Calculated properties

Crystal; Space group; System; Method; Remark; Result
chlorine; #64; -; HSE06+D3; doubtful; hole effective mass (harmonic mean over directions) 2.509 mₑ
manganese hexafluorotitanate; #2; -3% (010) biaxial strain; BLYP; doubtful; conduction-band effective mass 3.27 mₑ
NiPrSi; #109; -; HISS; -; "near-Fermi-level density of states (DOS, window half-width ≈ 0.2 eV) 0.477 states/eV per atom; electron spin polarization in an energy window around E_F -2.06 %; largest on-site spin moment 2.006 Bohr magnetons"
ClISc; #1; +0.75% (001) biaxial strain; r²SCAN+D3(BJ); -; "energy difference ΔE with respect to the unstrained lattice 0.532 meV per atom; average in-plane stress (tensile positive) 0.532 GPa"